Simulation summary

* Sc2PdPtSb2 (P-4m2): DFT (PBE) (remark: doubtful: it includes the strain energy of another functional's geometry) ΔE_mix vs. F-43m ScPdSb and F-43m ScPtSb 1.252 meV atom⁻¹